DFT results

hexagonal lanthanum(III) oxide(0001) (space group P-3m1, trigonal), 12.4-Å-thick slab
functional: DFT (PBE)
mean distance to the nearest neighbour: 2.440 Å
distance between the film's outermost nuclei: 10.49 Å
shortest distance between two atoms: 2.360 Å

SnGe2C3(010) (space group Imm2, orthorhombic), H-passivated thin film, t = 20.0 Å
functional: DFT (PBEsol)
distance between the film's outermost nuclei other than H: 18.47 Å
shortest distance between two atoms other than H: 1.957 Å

pyrochlore yttrium zirconate
functional: DFT (PBE)
remark: doubtful
hole mass (harmonic mean over directions): 1.257 m_e

MgCdZn2O4 (space group Amm2, orthorhombic), Sn_Cd center, 1 in every 4 substituted
functional: PBEsol+D3
remark: doubtful: it includes the strain energy of another functional's geometry
substitution energy: -0.6 eV